Computed values

With PBEsol on HSE06 geometries, we obtain for Hf on Ga's site next to a vacancy of Ga in β-Ga2O3 (C2/m) (charge -1, spin 1/2, on the Ga site with 4 O at a mean 1.84 Å and the Ga site with 4 O at a mean 1.84 Å, about Cs symmetry, nucleus: Ga with 4 O at 1.83 to 1.86 Å, 3.27 Å from the atom with the most spin, mean of 2 alike) (remark: this charge is never the stable one; the isotropic part lacks core polarization) a ⁶⁹Ga isotropic hyperfine coupling of -4.95 MHz and a Ga-69 dipolar hyperfine constant A<sub>dip</sub> (A∥ = A<sub>iso</sub> + 2A_dip) of 0.38 MHz.
Calculations on Rh on Ga's site in wurtzite GaN (P63mc) (charge -1, spin 3/2, about C3v symmetry, nucleus: Ga with 4 N at 1.93 to 1.95 Å, 6.38 Å from the atom with the most spin, mean of 6 alike) with PBEsol on HSE06 geometries (remark: the isotropic part lacks core polarization) yield a ⁶⁹Ga isotropic hyperfine coupling of 4.03 MHz and a Ga-69 dipolar hyperfine constant A<sub>dip</sub> (A∥ = A<sub>iso</sub> + 2A_dip) of 0.21 MHz.